An In atom (bonded to 5 O at 2.08 to 2.19 Å) in a-InGaZnO₄ at a low density of 5.24 g/cm³ (pristine structure from quench run 6) was studied in r²SCAN (remark: such values missed their lab check, which had only other elements; a learned potential made the glass; the sign means little, as η is near 1), where its ¹¹⁵In quadrupole coupling C_Q (eQV_zz/h) equals -231 MHz and its electric-field-gradient (EFG) asymmetry η equals 0.97.